According to DFT-r2SCAN, Nb4Rh5Zn (P4/mmm) has an imaginary dielectric function ε_2 (interband only) at 0.5 eV of 78, an imaginary dielectric function ε_2 (interband only) at 0.75 eV of 35, an imaginary dielectric function ε_2 (interband only) at 1 eV of 23, an imaginary dielectric function ε_2 (interband only) at 1.25 eV of 18, an imaginary dielectric function ε_2 (interband only) at 1.5 eV of 22 and an imaginary dielectric function ε_2 (interband only) at 2 eV of 33.

At the DFT-r2SCAN level, Sc5Pd2Bi (#140) shows an electron occupation of the 3d subshell per scandium atom of 1.8, a normalized first moment of the occupied Sc 3d projected density of states about E_F of -1.69 eV, an electron occupation of the 4d subshell per palladium atom of 9.3, a normalized first moment of the occupied Pd 4d projected density of states about E_F of -3.81 eV, an electron occupation of the 6s subshell per bismuth atom of 1.7 and a normalized first moment of the occupied Bi 6s projected density of states about E_F of -11.71 eV.

According to DFT-r2SCAN, ZrCu5Al7 (Imm2) has an elastic tensor component C11 of 236 GPa, an elastic tensor component C12 of 79.6 GPa, an elastic tensor component C13 of 62.3 GPa, an elastic tensor component C22 of 246 GPa, an elastic tensor component C23 of 71.8 GPa and an elastic tensor component C33 of 274 GPa.

According to DFT-HSE06, C3H6N4O (P21/c) has a calculated smallest valence-to-conduction band separation at the same k-point of 6.26 eV and a calculated SOC-corrected band gap of 6.21 eV.

At the DFT-r2SCAN level, In2Ga4Bi (#10) shows an absorption cross section per unit volume of a small sphere in water from 400 to 700 nm of 4.0 μm²/μm³ and an absorption cross section per unit volume of a small sphere in water from 700 to 1350 nm of 1.1 μm²/μm³.

At the DFT-r2SCAN level, Ag6ZnIn (#148) shows an EFG V_zz (In) of -5.62 ×10²¹ V/m², an asymmetry parameter of the electric field gradient at In of 0.00, a magnitude of C_Q(In) of 105 MHz and a highest In NQR frequency of 17.5 MHz.

According to DFT-r2SCAN, Sc2Ru3Sn (#164) has an electron occupation of the 3d subshell per scandium atom of 1.8, a normalized first moment of the occupied Sc 3d projected density of states about E_F of -1.92 eV, an electron occupation of the 4d subshell per ruthenium atom of 7.6, a normalized first moment of the occupied Ru 4d projected density of states about E_F of -1.72 eV, an electron occupation of the 5s subshell per tin atom of 1.2 and a normalized first moment of the occupied Sn 5s projected density of states about E_F of -8.30 eV.

According to DFT-r2SCAN, strontium tantalum oxynitride (SrTaO2N) (#20) has a hole effective mass along the c axis of 0.68 m_0, a hole mass along the b-axis of 1.0 m_0 and a m_h* (∥ a) of 36 m_0.

At the DFT-r2SCAN level, La2ZrZn (#99) shows a magnitude of C_Q(Zn) of 2.83 MHz and a highest Zn NQR frequency of 0.849 MHz.

According to DFT-HSE06, LiCu2BP2O8(OH)2 (#15) has a calculated band gap of 4.2 eV.

According to DFT-r2SCAN, InGe2TaO8 (#119) has an electron effective mass in the ab plane of 0.40 m_0 and an effective electron mass in the c direction of 0.34 m_0.

According to DFT-r2SCAN, LaPdF6 (Fm-3m) has a magnetization M of 0.0 μB/atom.

According to DFT-r2SCAN, YZn10Al2 (#69) has an avg. Bader charge (Y) of 1.59 e, an avg. Bader charge (Zn) of -0.31 e and an avg. Bader charge (Al) of 0.75 e.

At the r2SCAN+rVV10 level, KCuTcCl6 (#163) shows a shortest Tc–Cl distance of 2.37 Å, a shortest Cu–Cl distance of 2.48 Å and a shortest K–Cl distance of 3.07 Å.

According to DFT-r2SCAN, ScHf3Mn8 (#8) has a Fermi-level DOS projected onto Sc 3d orbitals (per eV per Sc atom) of 0.59, a Fermi-level DOS projected onto Hf 5d orbitals (per eV per Hf atom) of 0.64 and a Fermi-level DOS projected onto Mn 3d orbitals (per eV per Mn atom) of 0.46.

At the DFT-r2SCAN level, MgGeIrO6 (#163) shows an avg. Bader charge (Mg) of 1.78 e, an avg. Bader charge (Ge) of 2.53 e, an avg. Bader charge (Ir) of 2.26 e and an avg. Bader charge (O) of -1.10 e.

At the DFT-r2SCAN level, Ti4BiSb (#107) shows a site-projected magnetic moment of Bi of -0.04 μB.

At the DFT-r2SCAN level, PuPd5Al2 (#139) shows a shortest Pd–Al distance of 2.56 Å and a shortest Pu–Pd distance of 2.93 Å.

According to DFT-r2SCAN, UGa2 (#191) has an EFG V_zz (Ga) of -0.96 ×10²¹ V/m², an asymmetry parameter of the electric field gradient at Ga of 0.15, a magnitude of C_Q(Ga) of 3.99 MHz and a highest Ga NQR frequency of 2.00 MHz.

According to DFT-r2SCAN, Mg2Zr3Rh3 (#193) has a calculated band gap of 0.0 eV.

According to r2SCAN+U, Ce3(BO3)2Cl3 (P63/m) has an avg. Bader charge (Ce) of 2.22 e, an avg. Bader charge (B) of 2.39 e, an avg. Bader charge (O) of -1.53 e and an avg. Bader charge (Cl) of -0.75 e.

According to DFT-r2SCAN, chantalite (CaAl2SiO4(OH)4) has a mean Bader atomic volume of calcium of 11.4 Å^3, a mean Bader atomic volume of aluminum of 3.1 Å^3, a mean Bader atomic volume of hydrogen of 2.3 Å^3, a mean Bader atomic volume of silicon of 2.8 Å^3 and a mean Bader atomic volume of oxygen of 14.0 Å^3.

According to DFT-HSE06, NaAc2US6 (R3) has a calculated band gap of 3.0 eV.

At the r2SCAN+U level, K2YPuO6 (Fm-3m) shows a convex hull distance ΔE_hull of 0.0 meV per atom and a mass per unit volume of 5.51 g/cm^3.

According to DFT-r2SCAN, NbCr (#221) has an electron occupation of the 4d subshell per niobium atom of 4.2, a normalized first moment of the occupied Nb 4d projected density of states about E_F of -2.15 eV, an electron occupation of the 3d subshell per chromium atom of 5.1 and a normalized first moment of the occupied Cr 3d projected density of states about E_F of -1.58 eV.

At the DFT-HSE06 level, calcium ferrate(IV) (CaFeO3) (#2) shows a calculated band gap of 2.4 eV.

At the DFT-r2SCAN level, Fe3NiPt6 (#11) shows a shortest Ni–Pt distance of 2.58 Å and a shortest Fe–Pt distance of 2.61 Å.

According to DFT-r2SCAN, Sc3TaCo4 (#47) has a product of resistivity and electron mean free path along the least favourable axis of 29.2 ×10⁻¹⁶ Ω m² and a degree of transport spin polarisation of 54 %.

At the DFT-r2SCAN level, Ir2ZnSi (Cmcm) shows an electron occupation of the 5d subshell per iridium atom of 8.2, a normalized first moment of the occupied Ir 5d projected density of states about E_F of -3.47 eV, an electron occupation of the 3d subshell per zinc atom of 10, a normalized first moment of the occupied Zn 3d projected density of states about E_F of -7.56 eV, an electron occupation of the 3p subshell per silicon atom of 2.8 and a normalized first moment of the occupied Si 3p projected density of states about E_F of -5.62 eV.

According to DFT-r2SCAN, HfCoRhCu (Pmmm) has a shortest Hf–Co distance of 2.67 Å and a shortest Rh–Cu distance of 2.67 Å.

At the r2SCAN with spin–orbit coupling level, BeSiSb2 (#122) shows a spin-orbit splitting energy Δ_0 of the valence band of 0.59 eV, a VB spin splitting of 0.00 meV, a coefficient α of the SOC-induced valence-band spin splitting of 0.11 eV Å and a spin splitting Δ_CB of 0.00 meV.

According to r2SCAN+U, Li2CrTiO4 (#62) has an EFG V_zz (Cr) of -0.82 ×10²¹ V/m², an asymmetry parameter of the electric field gradient at Cr of 0.15, a magnitude of C_Q(Cr) of 2.97 MHz, a highest Cr NQR frequency of 1.49 MHz, an EFG V_zz (Ti) of 5.80 ×10²¹ V/m² and an asymmetry parameter of the electric field gradient at Ti of 0.23.